Computed values

Formula; Symmetry; System; Functional; Remark; Result; measured
HfAl8C7; R-3m; -; DFT-r2SCAN; -; net spin moment 0.00 μ_B/atom; -
EuAg23MgAl7F48; P1, no. 1; -; DFT-r2SCAN; -; "ρ 6.00 g/cm3; energy relative to competing phases 18 meV atom⁻¹; atomization energy per atom 4.06 eV per atom; total DOS at the Fermi energy 0.09 per eV per atom"; -
Zn11I2O18; P-3, no. 147; -; DFT-r2SCAN; -; average volume per atom 11.4 Å³/atom; -
Hf3SnO8; P2, no. 3; gap: HSE06; the Bethe-Salpeter equation (on r2SCAN's bands, from HSE06's gap); -; excitation energy of the lowest bright exciton (using the HSE06 band gap) 5.01 eV; -
Li2BeSiSe4; Pc, no. 7; -; DFT-r2SCAN; -; bulk modulus 43 GPa; -
Cs2Cu2MgI6; P21/m; (100) surface; r2SCAN+rVV10; -; γ_surf 0.21 J m-2; -
LiOH·H2O; Ima2, no. 46; -; r2SCAN+D4; -; "ρ 1.56 g/cm3; energy relative to competing phases 19 meV atom⁻¹"; LiOH(H2O) (monoclinic, C2/m): density = 1.51 g/cm³
Ti25Pd27Sn26; R3, no. 146; neutral Va_Sn center; DFT-r2SCAN; -; change in net spin moment caused by a single vacancy 0.00 μB; -
(102)-oriented ordered Cs0.5Rb0.5F surface; Pnma, no. 62; -; DFT-r2SCAN; -; γ_surf 0.26 J m-2; -
TiF6; C2/m; -; r2SCAN+rVV10; -; "largest atomic magnetic moment 0.46 μB; magnetic polarization J 0.27 T"; -
Ag2MoO5; P-1, no. 2; -; r2SCAN+U; -; average volume per atom 14.3 Å³/atom; -
Cd12Zn4OTe15; R3m, no. 160; -; HSEsol; -; average volume per atom 30.8 Å³/atom; -
Sc4MgCl; P-6m2, no. 187; face: (0 0 1); r2SCAN+rVV10; -; A({0001})/A_total from the Wulff construction 40 %; -
LaAu5; P6/mmm, no. 191; -; DFT-r2SCAN; -; mean E_vac for a set of vacancies 0.51 eV; -
(10-1)-oriented W4Ni2Rh3Ir7 surface; Pm, no. 6; spin-restricted; DFT-r2SCAN; -; γ_surf 3.02 J m-2; -
gadolinium orthogallate; Pnma, no. 62; -; PET-OMat corrected by r2SCAN, by classical dynamics; -; "activation energy for O diffusion with 2% O vacancies from MD with a DFT-corrected potential 0.48 eV; base-10 logarithm of the oxygen tracer diffusivity D* (or its upper bound) at 1200 K and 2% vacancies on the O sublattice, by MD using a DFT-corrected machine-learning potential -6.42 cm²/s; log σ_ion (or upper bound) for O at T = 1200 K and 2% O-site vacancy concentration -0.64 log₁₀ of S/cm"; -
FeCo4Ni5; Cmmm, no. 65; -; DFT-r2SCAN; -; "elastic shear modulus 105 GPa; E 271 GPa"; -
Ni4FeO5; I4/m, no. 87; -; r2SCAN+U; -; bulk modulus 205 GPa; -
Lu2PaNpO8; I-4m2; -; DFT-HSE06; the magnetic order is undecided; "largest atomic magnetic moment 1.87 μB; magnetic polarization J 0.16 T; energy by which FM order is favored over the best competing order 0.0 meV per magnetic atom"; -
Sc9V6C14; C2/m, no. 12; compare: mixture; RPBE against the same mixture relaxed again; -; RPBE formation energy with respect to the mixture of competing phases 7 meV atom⁻¹; -
PdTe4; Pmna, no. 53; -; r2SCAN+rVV10; -; "elastic shear modulus 11 GPa; E 31 GPa"; -
GdCu3Al4O12; Im-3, no. 204; -; r2SCAN+U; -; "ρ 5.94 g/cm3; energy relative to competing phases 14 meV atom⁻¹"; -
Ba2LaYPd4; P2/c, no. 13; -; DFT-r2SCAN; -; "elastic shear modulus 16 GPa; E 41 GPa"; -
MgVSi2O6; C2/c, no. 15; -; DFT-HSE06; -; calculated bandgap 3.36 eV; -